Simulation summary

Calculations on an O atom (bonded to 1 In and 3 Zn; 3.09 Å from the defect) at an O vacancy holding two H (charge +2; as one H on metal and a hydroxyl; the missing O was bonded to 4 Zn; nearest metals Zn at 1.7 Å, Zn at 2.0 Å, Zn at 2.2 Å, Zn at 2.6 Å and In at 3.1 Å) in In-Zn-O in the amorphous phase (In:Zn at. ratio 1:5) with r²SCAN (remark: not checked against measurements; a learned potential made the glass; includes a lasting rearrangement of the glass; without the cell's charged background, about 0.2 eV higher per unit of positive charge; with the core hole its sign may differ) yield an initial-state contribution to the O 1s binding energy shift from the average over O atoms in the defect-free film of 0.14 eV and an O 1s BE shift (initial state only, same atom, defective minus pristine) of -0.09 eV.
Calculations on the gas-phase dissociative electron attachment e⁻ + Ru(CO)3(OH2) → Ru(CO)3⁻ + H2O with CCSD(T)//ωB97X-D3(BJ) (remark: not checked against measurements; some of this molecule's thresholds have a large triples correction) yield a thermochemical onset at 0 K of -0.80 eV.
Calculations on an O atom (bonded to 1 In and 3 Zn; 3.30 Å from the defect) at interstitial H (charge -1; as H on metal; nearest metals Zn at 1.6 Å, In at 1.9 Å, Zn at 2.1 Å, Zn at 2.6 Å and Zn at 3.2 Å) in amorphous In-Zn oxide (In:Zn = 1:2) with LAK on r2SCAN geometries (remark: such values missed their lab check; a learned potential made the glass; usually not the lowest form at this charge) yield a C_Q(¹⁷O) of -2.36 MHz.
Calculations on the etch step HF(g) → F (on 2 Ni) + H (on 2 Ni) (HF breaking its H-F bond) on clean Ni(100) (lateral cell area of 0.96 nm²) with RPBE//r2SCAN+rVV10 (remark: not checked against measurements) yield an energy of adsorption before the reaction step (negative if bound) of 0.23 eV and a reaction energy relative to the separated reactants of -0.39 eV.
Calculations on an O atom (bonded to 1 Ga and 3 Zn; 3.02 Å from the defect) at interstitial H (charge +1; as a hydroxyl; nearest metals Zn at 2.4 Å, Zn at 2.5 Å, Zn at 2.5 Å, Zn at 2.6 Å and Zn at 2.8 Å) in Ga-Zn-O in the amorphous phase (Ga:Zn at. ratio 1:5) with r²SCAN (remark: such values missed their lab check; a learned potential made the glass; includes a lasting rearrangement of the glass; the sign means little, as η is near 1) yield a C_Q(¹⁷O) of -2.61 MHz and an asymmetry parameter η of the electric field gradient tensor of 0.90.
Calculations on an O atom (bonded to 4 La at 2.25 to 3.14 Å; 6.3 Å from the defect's centre; 4.9 Å into the amorphous La2O3 from the other interface) at an O vacancy (charge +1; spin moment 1 μB; 3.5 Å into the amorphous La2O3 from the interface) in a stack of amorphous HfO₂ capped with amorphous La₂O₃ with PBEsol ΔSCF on HSE06 geometries (remark: atoms' shifts narrowly missed their lab check; one small model of the interface) yield an initial-state component of the O 1s CLS vs. the same atom in the defect-free cell of 0.07 eV and a ΔE_B^final(O 1s), screening term only, vs. the same atom without the defect of 0.00 eV.
With HISS, we obtain for V_OH defect (one H inside an O vacancy) in a-In-Sn-Zn-O with In:Sn:Zn = 4:1:1 (Fermi level at the CB minimum, reservoirs ½O₂ and ½H₂) (remark: a learned potential made the glass; not checked against measurements) a site-to-site standard deviation of the formation energy in charge state +1 of 0.49 eV.
With r²SCAN, we obtain for HfO₂:(Sr,Ta) in the polar Pca2₁ phase, on 3.12% and 6.25% of cation sites respectively (cell relaxed to zero stress, single Hf₂₉Ta₂SrO₆₄ SQS, all units switched together via the tetragonal structure) (remark: the same calculation in r2SCAN+rVV10 missed its lab check; real films switch at far lower fields) a theoretical intrinsic coercivity from the steepest slope of the polarization-reversal path, forward of 15.2 MV/cm and a theoretical intrinsic coercivity from the steepest slope of the polarization-reversal path, backward of 14.7 MV/cm.
Calculations on an O atom (bonded to 5 Zn; 2.49 Å from the defect) at interstitial H (charge +1; as a hydroxyl; nearest metals Zn at 2.2 Å, Zn at 2.3 Å, Zn at 2.5 Å, Zn at 2.7 Å and Zn at 2.7 Å) in In-Zn-O in the amorphous phase (In:Zn at. ratio 1:3) with r²SCAN (remark: not checked against measurements; a learned potential made the glass; without the cell's charged background, about 0.2 eV higher per unit of positive charge; with the core hole its sign may differ) yield an initial-state contribution to the O 1s binding energy shift from the average over O atoms in the defect-free film of 0.12 eV and an O 1s BE shift (initial state only, same atom, defective minus pristine) of 0.17 eV.
Calculations on the reaction SiCl3* → SiCl2* + Cl* on Ni-terminated δ-Ni2Si(100) (axes b < a < c) precovered with 13.4 Si per nm² (1.05 nm² cell) with rev-vdW-DF2 (remark: the barrier may be too high, as the path starts above the reactants' lowest state; the saddle has no imaginary mode on a rigid slab; the surface itself rearranges) yield a d(Si–Cl) at the transition state for the bond being cleaved of 2.29 Å, a net atomic Bader charges summed over the adsorbate in the transition state of -0.40 e and a zero-point energy correction to the forward activation energy of -0.02 eV.
Calculations on a Li–B defect pair (LiMg–BMg) in B1 magnesium oxide (charge +1, spin 1/2, about Cs symmetry, nucleus: B with 3 O at 1.39 to 1.42 Å, 2 Mg at 2.41 Å and 1 Li at 2.44 Å, part of the defect, 2.79 Å from the atom with the most spin) with HSE06 (remark: HSE06, which gave the structure, may spread the hole too far; in a test radical the isotropic part was over 25% off the all-electron value) yield a smallest-magnitude principal value of the ¹¹B hyperfine tensor of -0.81 MHz, an intermediate-magnitude principal value of A(¹¹B) of -1.17 MHz, a largest-magnitude principal value of the ¹¹B hyperfine tensor of 1.69 MHz and a core-polarization correction to the ¹¹B Fermi-contact hyperfine coupling of 0.12 MHz.
Calculations on the reaction RhCl(CO)₂* → Rh(CO)₂* + Cl* on Si-terminated MnP-type RhSi(011) (axes b < a < c) precovered with 7.6 I per nm² (simulation cell of 1.58 nm² in the surface plane) with harmonic transition-state theory on optB88-vdW//rev-vdW-DF2 (remark: the same calculation in rev-vdW-DF2 missed its lab check on clean surfaces' barriers; any barrier to entering the layer is left out; the saddle is mainly another motion than the bond's breaking; may be too fast, as any rise to the separated fragments isn't counted) yield a log10 of the reactive sticking coefficient at 300 °C, neglecting site blocking by the layer of -3.8.
Calculations on the Si₂H₆* → 2SiH₃* step on Si-terminated NbSi₂(10-12) + 5.2 I/nm² (simulation cell of 1.53 nm² in the surface plane) with harmonic transition-state theory on rev-vdW-DF2 (remark: this method missed its lab check on clean surfaces' barriers; the layer rearranges into a higher form than its reference, and a lower one may exist; an adsorbed state may be short-lived; no saddle, and the path may rise further) yield a 300 °C reverse rate constant per site at unit coverages, log10(k/s⁻¹) of -9.3.
With r²SCAN, we obtain for an O atom (bonded to 1 In and 3 Ga; 3.13 Å from the defect) at an O vacancy (charge 0; the missing O was bonded to 3 In and 1 Ga; nearest metals Ga at 1.8 Å, In at 2.0 Å, In at 2.0 Å, In at 2.8 Å and In at 3.6 Å) in In-Ga-O in the amorphous phase (In:Ga at. ratio 1:2) (remark: such values missed their lab check; a learned potential made the glass; the sign means little, as η is near 1) a C_Q(¹⁷O) of 3.93 MHz and an asymmetry parameter η of the electric field gradient tensor of 0.96.
With rev-vdW-DF2, we obtain for an ordered monolayer of the carboxylic acid C19H38O2 (R-COOH → RCOO* + H*, R = octadecyl, H* on a surface anion) on clean wz-ZnO(10-10) surface (3.98 molecules/nm², 2 per cell) (remark: this kind of calculation missed its lab check) a film thickness from the topmost atom of the uncoated substrate to the topmost atom of the monolayer, ignoring hydrogen of 18.8 Å.
Calculations on the surface reaction CHCNH₂* → CHCNH* + H* over θ-CuAl₂(101) (Al/Cu termination) with r2SCAN+rVV10//rev-vdW-DF2 (remark: not checked against measurements) yield a ΔE_r (each adsorbed species calculated separately) of -0.04 eV.
With optB88-vdW//rev-vdW-DF2, we obtain for TiF₄ adsorbed on the CH₃CH(CH₂)CH₃-precovered Al-terminated Al₃Ti(110) surface (3.6 CH₃CH(CH₂)CH₃/nm²) (simulation cell of 1.4 nm² in the surface plane) (remark: the same calculation in rev-vdW-DF2 missed its lab check on clean surfaces) an adsorption energy (negative values indicate binding) of -1.64 eV and an E_ads − E_ads(clean surface), positive if weaker of 0.84 eV.
With r²SCAN, we obtain for calcium solute at the Σ3[1-10](112) symmetrical tilt grain boundary in body-centered cubic molybdenum (0.73 nm² per solute atom) (remark: only its sign was checked against measurements) a solute-induced change in the work of separation per solute atom in the Rice-Wang model, solute staying where cleavage leaves it (negative = embrittling) of -3.53 eV and an areal change in separation energy caused by the solute, with no solute rearrangement to other sites on the fracture surface of -0.78 J/m^2.
Calculations on an O atom (bonded to 2 Zn at 1.97 to 2.05 Å and 2 In at 2.15 to 2.30 Å; 2.7 Å from the defect's centre; 6.9 Å into the amorphous InGaZnO4 from the interface) at an O vacancy with added F (charge +1; 6.0 Å into the amorphous InGaZnO4 from the interface) in a stack of amorphous InGaZnO₄ capped with amorphous Al₂O₃ with HSE06 (remark: one small model of the interface; includes a wider rearrangement of the stack) yield a ground-state IAO charge of O of -1.09 e.
Calculations on an O atom (neighbours In at 2.09 Å (which has 5 O), In at 2.10 Å (5 O), In at 2.14 Å (6 O); 2.57 Å from the defect) at interstitial H (charge -1; as H on metal; nearest metals In at 1.8 Å, In at 2.2 Å, Ga at 3.0 Å, Zn at 3.6 Å and In at 3.7 Å) in amorphous indium gallium zinc oxide with an atomic ratio of In:Ga:Zn = 3:2:1 with r²SCAN (remark: such values missed their lab check; a learned potential made the glass; usually not the lowest form at this charge; includes a lasting rearrangement of the glass; the sign means little, as η is near 1) yield a C_Q(¹⁷O) of 4.22 MHz and an asymmetry parameter η of the electric field gradient tensor of 0.98.
Calculations on an O atom (bonded to 2 In and 2 Zn; 3.72 Å from the defect) at an O vacancy holding one H (charge -1; as H on metal; the missing O was bonded to 2 In and 2 Zn; nearest metals Zn at 1.7 Å, Zn at 2.0 Å, In at 2.3 Å, In at 2.4 Å and Ga at 3.5 Å) in amorphous indium gallium zinc oxide with an atomic ratio of In:Ga:Zn = 5:1:3 with LAK on r2SCAN geometries (remark: such values missed their lab check; a learned potential made the glass; it may ionize in a larger cell; metals trap two of the electrons, and in HSE06 such forms are almost never as stable as charge +1) yield a C_Q(¹⁷O) of 4.08 MHz.
With r2SCAN molecular dynamics, we obtain for a recoiling Se atom in WSe2 (2H polytype, bonded to 3 W, 150-atom cell at 0 K, at r2SCAN+rVV10's lattice, kicked along [-0.18 -0.82 1 0.12], 50° from pointing at a bonded neighbour, on a line that passes 0.8 Å from the W atom 4.1 Å ahead) (remark: not checked against measurements) a threshold displacement energy for any permanent damage of 49.1 eV and a displacement threshold energy E_d for creating a Frenkel pair of any atom of 49.1 eV.
Calculations on a C atom (bonded to H, 2 C and Zr; one of 5 alike) of intact adsorbed ZrCp(NMe2)3 on amorphous Si₃N₄ surface with 4.3 NH₂ and 4.3 NH groups per nm² (adsorption density 0.86 nm⁻²) with PBEsol ΔSCF on r2SCAN+rVV10 geometries (remark: not checked against measurements; one small patch, and a learned potential made the glass; the surface is metastable, as it has a lower form; partly dissociated, with a bond stretched by over 18%; a bond of the surface opens) yield a core-level C 1s binding-energy shift relative to C bonded to H, 2 C and Zr in gaseous ZrCp(NMe2)3 of -0.32 eV.
With LAK on r2SCAN geometries, we obtain for an In atom (bonded to 5 O; 2.57 Å from the defect) at interstitial H (charge -1; as H on metal; nearest metals In at 1.8 Å, Zn at 1.9 Å, Ga at 2.3 Å, In at 2.6 Å and In at 3.5 Å) in amorphous indium gallium zinc oxide with an atomic ratio of In:Ga:Zn = 2:3:1 (remark: such values missed their lab check, which had only other elements; a learned potential made the glass; usually not the lowest form at this charge; includes a lasting rearrangement of the glass) an indium-115 quadrupolar coupling C_Q of 166 MHz.